Calculated properties

| Crystal | Space group | Case | Theory | Formation energy [eV] |
|---|---|---|---|---|
| MnCoNi6 | C2/m | neutral Co vacancy, 32-atom cell, from the pure elements | PBEsol | 1.8 |
| cubic PbNbO3 | Pm-3m | neutral vacant oxygen site (Va_O), 40-atom supercell, elemental reference states | r2SCAN | 4.5 |